First-principles data

r²SCAN run on TaSe2, vanadium substituting for tantalum in a sheet, sublattice concentration 1/12 finished: substitution energy = -0.3 eV
PBE run on tetragonal ordered Hf0.5Zr0.5SiS (#99), titanium substituting for zirconium, sublattice concentration 1/4 finished: substitution energy = 0.9 eV
PBE run on NbSiAs (P4/nmm), Al substituting for As, 1 in 8 (remark: doubtful: it includes the strain energy of another functional's geometry) finished: substitution energy = 0.7 eV
PBE+D3(BJ) run on TaMoS4 (P-6m2), V substituting for Mo, under +1% of biaxial strain in the (0001) plane, 1 in 4 finished: substitution energy = 0.1 eV